{"compound": "LiNaO", "space_group": "P4/nmm", "system": "biaxial ε_∥ = -1.6%, (001) plane", "method": "GGA-PBEsol", "lowest optical phonon at the zone centre (negative if imaginary) [cm⁻¹]": 188.1, "mean electronic relative permittivity": 2.971}
{"compound": "YB6", "space_group": "Pm-3m", "method": "r²SCAN", "lowest optical phonon at the zone centre (negative if imaginary) [cm⁻¹]": 116.2}
{"compound": "4H-Ge", "space_group": "P63/mmc", "system": "-4.5% biaxial strain in the (0001) plane, other dimensions held", "method": "GFN1-xTB (tight binding)", "lowest optical phonon at the zone centre (negative if imaginary) [cm⁻¹]": 29.40}
{"compound": "SnGe2S3", "space_group": "P3m1", "method": "GGA-PBEsol", "lowest optical phonon at the zone centre (negative if imaginary) [cm⁻¹]": 49.72}
{"compound": "cupric telluride (CuTe)", "system": "2D sheet, in-plane strain: +4.5%, biaxial", "method": "PET-OMat-S (machine-learned potential)", "lowest optical phonon at the zone centre (negative if imaginary) [cm⁻¹]": 59.66}
{"compound": "Sn3CGe2", "space_group": "I-4m2", "method": "PET-OMAD-S (machine-learned potential)", "lowest optical phonon at the zone centre (negative if imaginary) [cm⁻¹]": 44.67}
{"compound": "InGaSeTe", "space_group": "R3m", "method": "PBE+D3(BJ)", "lowest optical phonon at the zone centre (negative if imaginary) [cm⁻¹]": 40.78}
{"compound": "1T-stannic selenide", "system": "sheared by +5.4% between the [11̄00] and [0001] axes", "method": "SevenNet-l3i5+D3(BJ) (machine-learned potential)", "lowest optical phonon at the zone centre (negative if imaginary) [cm⁻¹]": 106.7}
{"compound": "KScHf2O6", "space_group": "Pmm2", "method": "MACE-MPA-0 (machine-learned potential)", "lowest optical phonon at the zone centre (negative if imaginary) [cm⁻¹]": 63.06}
{"compound": "ordered Ge₀.₅Si₀.₅O₂", "space_group": "Cmmm", "system": "under uniaxial strain of -1% in the [001] direction", "method": "rigid-ion Morse (force field)", "lowest optical phonon at the zone centre (negative if imaginary) [cm⁻¹]": 215.7}
{"compound": "ordered NaMg₀.₅Cd₀.₅", "space_group": "P6₃/mmc", "method": "PET-MAD-S 1.6 (machine-learned potential)", "lowest optical phonon at the zone centre (negative if imaginary) [cm⁻¹]": 40.28}
{"compound": "hcp Fe", "space_group": "P63/mmc", "method": "EAM (force field)", "lowest optical phonon at the zone centre (negative if imaginary) [cm⁻¹]": 88.85}
{"compound": "MnRuCo₂Pb₂", "space_group": "P3̄m1", "method": "PET-OMat-S (machine-learned potential)", "lowest optical phonon at the zone centre (negative if imaginary) [cm⁻¹]": 89.45}
{"compound": "NaRuO₂", "space_group": "R3̄m", "method": "GGA-PBE", "lowest optical phonon at the zone centre (negative if imaginary) [cm⁻¹]": 172.3}
{"compound": "MnCo₃", "space_group": "Pmmm", "method": "MACE-MPA-0 (machine-learned potential)", "lowest optical phonon at the zone centre (negative if imaginary) [cm⁻¹]": 135.2}
{"compound": "In₂AlAs₂Sb", "space_group": "Imm2", "method": "PET-OMAD-S (machine-learned potential)", "lowest optical phonon at the zone centre (negative if imaginary) [cm⁻¹]": 48.03}
{"compound": "ordered In₀.₂Sc₀.₈N", "space_group": "R3m", "method": "SevenNet-0 (machine-learned potential)", "lowest optical phonon at the zone centre (negative if imaginary) [cm⁻¹]": 61.95}
{"compound": "Ga3PAs2", "space_group": "I-4m2", "system": "on the lattice of Al3PAs2", "method": "GGA-PBE", "lowest optical phonon at the zone centre (negative if imaginary) [cm⁻¹]": 71.42}
{"compound": "ordered Ge₀.₇₅Si₀.₂₅", "space_group": "P3̄m1", "system": "biaxial ε_∥ = +1%, (112̄0) plane", "method": "LDA", "lowest optical phonon at the zone centre (negative if imaginary) [cm⁻¹]": 50.79}
{"compound": "Hg3Sb", "space_group": "Pmmm", "method": "PET-OMat-S (machine-learned potential)", "lowest optical phonon at the zone centre (negative if imaginary) [cm⁻¹]": 16.18}
{"compound": "ordered In₀.₅Sc₀.₅N", "space_group": "Cm", "method": "GGA-PBEsol", "lowest optical phonon at the zone centre (negative if imaginary) [cm⁻¹]": 97.13, "mean electronic relative permittivity": 6.840}
{"compound": "InAlO₃", "space_group": "P6₃/mmc", "system": "biaxial ε_∥ = -1%, (101̄0) plane", "method": "GGA-PBE", "lowest optical phonon at the zone centre (negative if imaginary) [cm⁻¹]": 91.15}
{"compound": "wurtzite GaAs", "space_group": "P63mc", "method": "PET-MAD-S 1.6 (machine-learned potential)", "lowest optical phonon at the zone centre (negative if imaginary) [cm⁻¹]": 63.28}
{"compound": "Sr₂HfPbO₆", "space_group": "Fm3̄m", "method": "GGA-PBEsol", "lowest optical phonon at the zone centre (negative if imaginary) [cm⁻¹]": -186.2, "mean electronic relative permittivity": 4.726}